Computed values

With DFT (PBEsol), we obtain for CaLuSeS (space group R3m, #160) a C13 of 53.71 GPa, a C33 of 121.6 GPa, a C44 of 66.68 GPa, a Poisson's ratio (Voigt–Reuss–Hill average) of 0.235, a vL (polycrystal) of 4.751 km/s and an aggregate shear-wave velocity VS of 2.797 km/s. With PET-MAD-S 1.6 (machine-learned potential), we obtain for TiMoN (space group P4/nmm, #129) an arithmetic mean of the Voigt and Reuss shear moduli of 128.8 GPa, a Young's modulus E in the Hill approximation of 327.3 GPa, a C11 of 404.4 GPa, a C12 of 131.7 GPa, a C13 of 159.5 GPa and a C33 of 435.7 GPa. With PBEsol+D3(BJ), we obtain for As2S2Se (space group R3m) a ΔEf of -0.32 eV/atom. Calculations on RhCoP (space group F-43m) with DFT (PBEsol) yield a C44 of 61.66 GPa, a Poisson's ratio (Voigt–Reuss–Hill average) of 0.331, a vL (polycrystal) of 6.602 km/s, an aggregate shear-wave velocity VS of 3.317 km/s and a θD from elastic constants of 477.8 K. With DFT (PBEsol), we obtain for CaHfO3 (space group C2/m, #12) a ΔEf of -3.34 eV/atom. Measurements on CaHfO3 (Pnma) find a formation enthalpy of -425.1 kcal/mol (298 K). With BEEF-vdW, we obtain for V2Ni3 (space group I4/mmm, #139) (remark: without LO-TO splitting) a highest phonon wavenumber at q = 0 (without LO–TO splitting) of 285 cm-1. With PET-OMat-S (machine-learned potential), we obtain for MnNi5P (space group P4/mmm, #123) a bulk modulus B of 179 GPa. Calculations on NaZnCl3 (space group Cmc21, #36) with PET-MAD-S 1.6+D3(BJ) (machine-learned potential) yield a ΔEf of -1.72 eV/atom. Calculations on MgGeN2 (space group I-42d, #122) with PBEsol on HSE06 bands+SOC yield a 300 K electron mobility averaged over x, y and z of 781.3 cm2/V·s, an electron mobility perpendicular to the c axis at 300 K of 782.0 cm2/V·s, a μe,∥c (300 K) of 779.9 cm2/V·s, an average electron mobility μe parallel to the strain plane at 300 K of 781.0 cm2/V·s, an out-of-plane electron mobility at 300 K under in-plane strain of 782.0 cm2/V·s and a 300 K hole mobility μp, avg. over crystal directions of 55.70 cm2/V·s. Calculations on HfZrCrMo3 (space group R3m, #160) with HSE06 hybrid DFT yield a computed electronic band gap of 0.00 eV. With MACE-MPA-0 (machine-learned potential), we obtain for NaLi2AcP2 (space group P-3m1, #164) (ε_biax = -1.5% in the (0001) plane) a volume per atom of 20.2 Å³/atom. Calculations on CsNa2P (space group Pmmn, #59) with DFT (PBEsol) yield a directionally averaged hole effective mass (harmonic mean) of 1.175 m₀, an arithmetic mean of the Voigt and Reuss shear moduli of 8.34 GPa, a Young's modulus E in the Hill approximation of 21.33 GPa, a Poisson's ratio (Voigt–Reuss–Hill average) of 0.279 and a vL (polycrystal) of 3.111 km/s. Calculations on 1T-ZrTe2 (space group P-3m1) (+1.5% uniaxial strain along [1-100]) with HSE06+D3(BJ) yield a computed electronic band gap of 0.00 eV. Calculations on BaSr3Co2Pd2N2 (space group Fmmm, #69) (ε_biax = -0.5% in the (010) plane) with r2SCAN meta-GGA yield a computed electronic band gap of 0.00 eV. With DFT (PBEsol), we obtain for KLiZnTe2 (space group I-4m2, #119) an εs of 12.6. With r2SCAN meta-GGA, we obtain for Zr2TaNbGe2 (space group Immm, #71) a lowest optical phonon frequency at Γ (imaginary shown as negative) of 117.5 cm-1. Calculations on Ga3SeS2 (space group P-1) with rVV10 (remark: doubtful: it relaxed to a cell whose proportions differ from the given one's by over 8%) yield a bulk modulus B of 33 GPa. Calculations on CdAlSbS (space group R3m, #160) with r2SCAN meta-GGA yield a directionally averaged hole effective mass (harmonic mean) of 0.227 m₀, an arithmetic mean of the Voigt and Reuss shear moduli of 25.08 GPa, a Young's modulus E in the Hill approximation of 65.42 GPa, a C11 of 94.28 GPa and a C12 of 36.65 GPa. With PET-OMAD-S (machine-learned potential), we obtain for In2Ga2PAs3 (space group P3m1, #156) (uniaxially strained by +3.6% along [0001], zero transverse strain) a lowest optical phonon frequency at Γ (imaginary shown as negative) of 37.01 cm-1. With DFT (PBEsol), we obtain for Pd3Ag (space group Pmm2, #25) a volume per atom of 15.1 Å³/atom. With r2SCAN meta-GGA, we obtain for Ba2ScFeO6 (space group Fm-3m, #225) (remark: not the ground state) a largest local magnetic moment (spin contribution) of 2.443 Bohr magnetons. With r²SCAN+D3(BJ), we obtain for InSbS3 (space group C2/m) (+1% biaxial strain in the (100) plane) (remark: without LO-TO splitting) a highest phonon wavenumber at q = 0 (without LO–TO splitting) of 317 cm-1. Calculations on LaLuO3 (space group P-6m2) with DFT-LDA yield an electron band mass of 0.50 m₀. Calculations on Sr2IrRhN2 (space group Pmmm, #47) with r²SCAN+rVV10 yield a ΔEf of -0.74 eV/atom.